[r2SCAN+SOC] YScSb₂ (R3̄m), point defect Ge_Sb, substitution level 1/14 (remark: doubtful: it includes the strain energy of another functional's geometry): ΔE_sub = 1.1 eV
[r2SCAN+rVV10] FePd7 (Fm-3m), Ni substituting for Fe, 1 in 4 (remark: doubtful: it includes the strain energy of another functional's geometry): ΔE_sub = 0.7 eV
[PET-OMat-S (machine-learned potential)] C54-TiSi₂, point defect Cr_Si, substitution level 1/24: ΔE_sub = 1.4 eV
[DFT-PBEsol] Mg2PdBi (P4/mmm), Ag substituting for Mg, 1 in 16: ΔE_sub = 0.7 eV
[r2SCAN+D3(BJ)] monazite-type LaAsO₄, point defect Ge_As, substitution level 1/4 (remark: doubtful: it includes the strain energy of another functional's geometry): ΔE_sub = 1.6 eV
[DFT-HSE06] Sc5GeS5 (C2/m), Se substituting for S (site 2 of 3), 1 in 20: ΔE_sub = 0.5 eV
[DFT-r2SCAN] CuSbF6 (P-31c), Zn substituting for Cu, 1 in 6: ΔE_sub = -1.6 eV
[BEEF-vdW] In₃O₄ (I4₁/amd), point defect Si_In (4-fold site), substitution level 1/12 (remark: doubtful: it includes the strain energy of another functional's geometry): ΔE_sub = -1.1 eV
[DFT-HSE06] chalcopyrite zinc germanium arsenide, Br dopant on an As site, substituted fraction x = 1/16 (remark: doubtful: it includes the strain energy of another functional's geometry): ΔE_sub = 1.1 eV
[mBEEF] Y₄CS₃ (I4/mmm), point defect N_S (site 1 of 2), substitution level 1/12 (remark: doubtful: it includes the strain energy of another functional's geometry): ΔE_sub = 1.4 eV
[vdW-DF2] NbMo3S4Se4 (Pmm2), I substituting for S (next to 3 Mo), 1 in 16 (remark: doubtful: it includes the strain energy of another functional's geometry): ΔE_sub = 1.3 eV
[DFT-PBEsol] cubic KTaO₃, point defect Ir_Ta, substitution level 1/7 (remark: doubtful: two programs disagree under PBEsol): ΔE_sub = 8.6 eV
[DFT-PBEsol] Pt2AgSe4 (P2/m), Cl substituting for Se (next to 1 Ag and 3 Pt), 1 in 16: ΔE_sub = 0.6 eV
[N12] Ba₂PdAg₃Sb₄ (P4̄m2), point defect Cd_Ag (4-fold site), substitution level 1/12 (remark: doubtful: it includes the strain energy of another functional's geometry): ΔE_sub = 0.0 eV
[r2SCAN+rVV10] MgMoN₂ (P6₃/mmc), point defect Fe_Mo, substitution level 1/8: ΔE_sub = 3.9 eV
[SevenNet-l3i5 (machine-learned potential)] CaLa₅ (P4/mmm), point defect Hf_Ca, substitution level 1/4: ΔE_sub = 1.1 eV